First-principles data

Crystal  Space group  System  Functional  Remark  Result  experiment
Gd-doped polar orthorhombic ZrO2 (Pca2₁) with Gd on 6.25% of cation sites and charge-compensating vacancies on 1.56% of O sites  -  (111)-oriented film, ε = -2% (biaxial), one Zr30Gd2O63 special quasirandom structure, monodomain, x1 along the long cell axis, x3 along P referenced to fluorite  r²SCAN  not checked against measurements; the polar phase is strongly distorted  elastic constant C44 59 GPa; elastic constant C55 59 GPa; elastic constant C66 91 GPa  -
hydroxylated (0001) surface of α-Al2O3 with a bridging OH coverage of 15.3 per nm²  -  ordered monolayer of the aminosilane C10H17NSi (O-H* + R-SiMe2(NMe2) → O-SiMe2R* + HNMe2, R = phenyl), coverage 2.56 molecules nm⁻², 2 per surface cell  BEEF-vdW on rev-vdW-DF2 geometries  this kind of calculation missed its lab check; such changes were mostly too negative  Φ_coated − Φ_uncoated (step in E_vac at zero band bending) 0.25 eV  -
complex formed between ZrCl4 and CH3 prior to the gas-phase abstraction yielding ZrCl3 and CH3Cl  -  doublet spin state  r2SCAN-D4//ωB97X-D3(BJ)  not checked against measurements  ΔH(298 K) relative to separated reactants -16.2 kJ/mol  -
SiC (polytype 4H, P63mc) with 3.8×10²⁰ cm⁻³ of B impurities at 0.781% occupancy of the Si sublattice  -  periodic neutral impurity centers of 3m symmetry, hexagonal site with a first shell of 4 C, pristine r2SCAN lattice vectors, non-SOC calculation  LAK on r2SCAN geometries  not checked against measurements; another form is close in energy, and other methods may prefer it  Fermi level position below the VBM in a rigid-band model of the undoped host with the same number of holes 0.087 eV; rigid-band DOS at EF of the host at the same p-type carrier concentration 6.7e+21 per eV per cm³  -
MFM capacitor at V = 0 (film: Pca21 Hf0.5Zr0.5O2 (001), both electrodes: Mo (110))  -  8 cation planes thick, ordered alloy, bcc Mo strained to fit the film, abrupt single-domain model, polarization counted from cubic fluorite, with 1/2 N added for each outermost cation at its top interface, polarized away from the top interface, planes counted from the interface that the polarization points away from  r2SCAN+rVV10  not checked against measurements  electronic density of states D(EF) in cation layer 1 0.059 per eV per cation; electronic density of states D(EF) in cation layer 2 0.0043 per eV per cation; electronic density of states D(EF) in cation layer 3 0.00022 per eV per cation; electronic density of states D(EF) in cation layer 4 1.9e-05 per eV per cation; electronic density of states D(EF) in cation layer 5 4.5e-05 per eV per cation; electronic density of states D(EF) in cation layer 6 0.00071 per eV per cation  -
SiO2 film on (11-20)-oriented 4H-SiC  -  Si atom (bonded to 1 F at 1.60 Å and 3 C at 1.83 to 1.86 Å; bonded to the added F; 0.9 Å into the 4H-SiC from the interface) at a Si dangling bond (backed by three C) with added F (charge 0; 0.2 Å into the 4H-SiC from the interface) in a stack  r2SCAN ΔSCF on HSE06 geometries  atoms' shifts narrowly missed their lab check; one small model of the interface; the frozen core made Si's shifts 12% too large in test molecules  XPS binding-energy shift of Si 2p from the same atom's defect-free value 0.97 eV  -
elementary step cyclo[C(CH2CH3)CHCH(O)CHCHCH]* + O* -> cyclo[C(CHCH3)CHCH(O)CHCHCH]* + OH* on the Mo(111) surface  -  -  harmonic transition-state theory on r2SCAN+rVV10//rev-vdW-DF2  the same calculation in rev-vdW-DF2 missed its lab check on barriers  common logarithm of the rate constant of the forward reaction in s⁻¹ per site, at 200 °C and unit coverages 5.4; common logarithm of the rate constant of the forward reaction in s⁻¹ per site, at 300 °C and unit coverages 6.7; common logarithm of the rate constant of the forward reaction in s⁻¹ per site, at 400 °C and unit coverages 7.6; log10 of the site-normalized backward rate constant in s⁻¹ at unit coverages, 300 °C 8.7  -
4-atom Ru nanocluster on the clean (10-10) face of wurtzite-type ZnO  -  lowest-energy structure found, unreacted with the surface  HSE06+D3(BJ)//r2SCAN+rVV10  the same calculation in r2SCAN+rVV10 missed its lab check; the program warned about an electronic state  binding energy per atom relative to free atoms (positive = bound) 3.35 eV  -
a-In–Ga–Zn–O with cation ratio In:Ga:Zn = 1:2:1  -  O atom (bonded to 2 Ga and 1 Zn; 3.30 Å from the defect) at an O vacancy (charge 0; the missing O was bonded to 3 Ga; nearest metals Ga at 1.5 Å, Ga at 1.7 Å, Ga at 2.6 Å, Ga at 3.4 Å and Zn at 3.4 Å)  LAK on r2SCAN geometries  such values missed their lab check; a learned potential made the glass  ¹⁷O NMR quadrupolar coupling parameter C_Q 3.13 MHz  -
tetragonal CuAl2  I4/mcm, tetragonal  one B atom captured by the Al monovacancy  r²SCAN  not checked against measurements  log₁₀(N_vac/N_host) for a trapped B fraction of 0.5 at T = 100 °C -7.7; log₁₀(N_vac/N_host) for a trapped B fraction of 0.5 at T = 400 °C -4.4; log₁₀(N_vac/N_host) for a trapped B fraction of 0.5 at T = 800 °C -2.8  -
hydroxyl-terminated β-Ga2O3(010), 5.8 terminal OH and 5.8 bridging OH per nm²  -  reaction OH* + aniline → NHPh* + H2O (surface group's replacement), cell cross-section 1.37 nm² parallel to the surface  rev-vdW-DF2//r2SCAN+rVV10  not checked against measurements; a higher saddle may lie on the way; the barrier may be largely the molecule's release from another site  activation energy with respect to the adsorbed reactant 1.00 eV; TS energy vs. separated reactants -0.16 eV; ΔE‡_rev (adsorbed products) 0.05 eV; overall energy barrier including desorption (largest rise from any state to a later one) 1.36 eV  -
β-Si3N4(0001) with 6.0 × 10^14 cm⁻² NH2 and 6.0 × 10^14 cm⁻² NH  -  etch step (*N)2SiF2 + H2(g) → (*N)SiHF2 + *NH (H2 breaking the Si-N back bond; once the site has reacted with 1 HF; the site also has a dative bond to *NH2), simulation cell with a 1.50 nm² cross-section parallel to the surface  ωB97M-V//r2SCAN+rVV10  not checked against measurements  ΔE_ads before reaction (negative if bound) -0.10 eV  -
gaseous ICl3⁺  -  doublet, rearranged, cation of: iodine trichloride  ωB97X-D3(BJ)  -  harmonic frequency ω_2 (of 6 modes, lowest first) 47 cm^-1; harmonic frequency ω_3 (of 6 modes, lowest first) 96 cm^-1; harmonic frequency ω_4 (of 6 modes, lowest first) 151 cm^-1; harmonic frequency ω_5 (of 6 modes, lowest first) 450 cm^-1; harmonic frequency ω_6 (of 6 modes, lowest first) 581 cm^-1  -
BC adsorbate on the Al/Co-terminated CoAl(110) facet  -  -  rev-vdW-DF2  -  q_Bader(ads) -1.60 e; ΔΦ_ads at an area of 0.91 nm² per adsorbate 0.13 eV; ω_max of the adsorbate (harmonic) 1151 cm^-1  -
reaction Ru(tmm)(CO)3* → Ru(CO)3* + tmm* on Ru(0001) precovered with 10.1 H per nm²  -  1.59 nm² cell, tmm: trimethylenemethane  rev-vdW-DF2  this method missed its lab check on clean surfaces' barriers; the search may have missed a lower arrangement of the layer; DFT didn't follow the whole path; the clean surface's value is doubtful  ΔΔE_TS (covered − clean, each vs. gas phase) 0.71 eV  -
single Mo adatom on a coherently strained Ir bilayer on a substrate of Rh(111)  -  -  GGA-PBEsol  the same calculation in r2SCAN+rVV10 missed its lab check on metal adatoms; the added element's arrangement is assumed  Eb of the adatom relative to the free atom (negative = bound) -5.912 eV  -
4H-SiC  P63mc  W on Si's site, in its lowest form at each charge  r²SCAN  not checked against measurements  donor level (0/+1) above Ev 1.31 eV; pressure dependence of the (+1/0) level above EV, d(ET − EV)/dP 8 meV/GPa; rate of change with pressure of EC − ET for the (+1/0) level -6 meV/GPa  SiC (4H, P63mc): defect level below the conduction band = 1.45 eV (for W, deep donor (+/0), approximate optical photoionization threshold, photo-induced absorption threshold)
amorphous Cu50Ta50 with one Cu atom replaced by W  -  arithmetic mean over sites  PBEsol on r2SCAN geometries  the same calculation in r2SCAN missed its lab check; a learned potential made the glass; only 1 site gave a value; sites were chosen for an easy hop of the host's atom  vacancy-assisted diffusion activation energy measured from the Cu self-diffusion value (difference of migration barriers, less the binding to the vacancy) 0.14 eV  -
interstitial Mg in amorphous Si3N4  -  charge state q = 0, lowest-energy site per supercell, averaged over supercells  DD-PBE0 on r2SCAN geometries  not checked against measurements; a learned potential made the glass; the guest binds to a flaw of the glass in some cells  solution energy relative to a free magnesium atom -2.57 eV  -
the Si vacancy on Nb/Si-terminated C40 NbSi2(11-20)  -  ideal cut, lowest-energy termination  PBEsol + transition-state theory with r2SCAN vibrations  the same calculation in r2SCAN missed its lab check on pure metals' adatoms; its lowest form is Si vacancy plus Si on Nb's site plus Nb on Si's site; this ideal face wouldn't be stable in equilibrium  log10 of the single-defect diffusivity in the [001] direction in cm² s⁻¹ at 300 °C -17.8; base-10 logarithm of the surface mass-transport coefficient δD in cm³ s⁻¹ in the [001] direction at 100 °C, stoichiometric material -52.4; base-10 logarithm of the surface mass-transport coefficient δD in cm³ s⁻¹ in the [001] direction at 300 °C, stoichiometric material -36.9; base-10 logarithm of the surface mass-transport coefficient δD in cm³ s⁻¹ in the [001] direction at 400 °C, stoichiometric material -32.6  -
intermediate in the aqueous cleavage of the As-O bond of As(OH)2-OAs(OH)2 (a cluster model of the native oxide of a III-V compound of As) by water  -  3 further explicit waters, in pure water, associative path; at this point: adduct  ωB97M-V/SMD//B3LYP-D4  -  Wiberg bond order between the central As and the leaving O 0.24; IAO partial charge of the central As 1.34 e; IAO atomic charge on the departing O atom -0.78 e  -
aqueous cleavage of the Al-F bond of AlF2(H2O)3-F by F⁻  -  pathway with the entering group first bound to the metal, at 1 M etchant with 3 more explicit waters  ωB97M-V/SMD//B3LYP-D4  this method missed its lab check  Eel(reactant complex) − Eel(separated reactants) -85.5 kJ/mol; electronic energy of the Al–F bond-forming first transition state with respect to the separated reactants -53.1 kJ/mol; electronic energy of the intermediate (bond intact, new non-water ligand on the metal) relative to separated reactants -99.6 kJ/mol; ΔE(TS2, Al–F cleavage) relative to separated reactants -53.3 kJ/mol; electronic energy of the exit-channel complex relative to the separated-reactant asymptote -83.9 kJ/mol  -
solid Ga(C14H28NSi3)(Et)2 (C14H28NSi3 has SMILES C[Si](C)(C)[C-]([Si](C)(C)C)[Si](C)(C)c1ccccn1)  -  molecular crystal, space group P-1, 2 formula units per primitive cell, hypothetical packing copied from the Al analogue  r2SCAN+rVV10//rev-vdW-DF2  the same calculation in rev-vdW-DF2 missed its lab check on differences between like compounds  electronic energy change on sublimation (no vibrational terms) 136.6 kJ/mol; molar enthalpy of sublimation at T = 298 K, taken as the electronic sublimation energy minus 2RT 131.7 kJ/mol  -
B4-type ZnO with 25% of its cation sites occupied by Mg, columnar dopant ordering along the c axis  -  Zn36Mg12O48 supercell, cell relaxed to zero stress, no domain walls  r2SCAN+rVV10  -  piezoelectric tensor component e33 at fixed internal coordinates -0.54 C m⁻²; internal-relaxation part of the piezoelectric stress coefficient e33 1.93 C m⁻²; clamped-ion elastic stiffness C33 299 GPa  -
the reaction NH3* + I* → NH2* + HI* on Al/Sc-terminated Al3Sc(111)  -  -  rev-vdW-DF2  not checked against measurements  surface reaction energy ΔE, each adsorbate in its own cell 1.40 eV  -
first TS of Si-N bond scission by the HF2⁻ ion in aqueous solution (SiF3-NHSi(OH)3 cluster model of silicon nitride)  -  3 further explicit waters, etchant at 1 mol/L, associative path; at this point: Si-F forms and H transfer  ωB97M-V/SMD//B3LYP-D4  the vibrations don't confirm a saddle  Wiberg bond order between the central Si and the leaving N 0.86; IAO partial charge of the central Si 2.07 e; IAO atomic charge on the departing N atom -1.25 e  -
near-interfacial V_O in an amorphous Al2O3/InGa3Zn2O8 bilayer, both layers amorphous  -  1.9 Å deep in the a-Al2O3 layer measured from interface 2, bonded to 2 Al  r²SCAN  one site in one model; one charge is only metastable; not converged with the cell's size; the same calculation in HSE06 missed its lab check  defect level (+1/0) above EV of a-InGa3Zn2O8 2.38 eV  -
CrB-type NbB  -  structure optimized with r2SCAN, axes chosen so that b > a > c  GGA-PBEsol  -  a-axis ρ₀λ figure of merit in the constant-mean-free-path approximation 18.7 ×10⁻¹⁶ Ω m²; ρ₀λ product along b (constant mean free path approximation) 12.8 ×10⁻¹⁶ Ω m²; ρλ along the c axis at constant λ 12.4 ×10⁻¹⁶ Ω m²; ρλ product (constant mean free path, from the direction-averaged conductivity) 14.1 ×10⁻¹⁶ Ω m²  -
surface-bound CH3 on silicon-terminated CoSi2(111)  -  -  RPBE//rev-vdW-DF2  the same calculation in rev-vdW-DF2 missed its lab check  adsorption energy ΔE_ads (exothermic negative) -1.90 eV; formation energy w.r.t. CH4(g) + H2(g) 0.47 eV  -
gaseous ZrCl4  -  at 10 Pa with 100 Pa N2 as the bath gas  CCSD(T)//PBE0-D3(BJ)  not checked against measurements  log10 f_monomer at equilibrium, formula-unit basis, 100 °C 0.0; log10 f_monomer at equilibrium, formula-unit basis, 200 °C 0.0; log10 f_monomer at equilibrium, formula-unit basis, 300 °C 0.0; log10 f_monomer at equilibrium, formula-unit basis, 400 °C 0.0  -
the gas-phase dissociative ionization e⁻ + SnH3(iPr) → SnH3 + iPr⁺ + 2 e⁻  -  -  r2SCAN-D4//ωB97X-D3(BJ)  not checked against measurements  reaction threshold energy from thermochemistry at 0 K 9.69 eV  -
zinc blende GaAs  -  substitutional boron impurity at the arsenic site, charge 0, C3v symmetry, local vibrational mode: the 2nd highest of 2  r²SCAN  less sure, as it changed much in a smaller cell  change in harmonic wavenumber when the defect's boron-11 atom is replaced by boron-10 13.3 cm^-1  -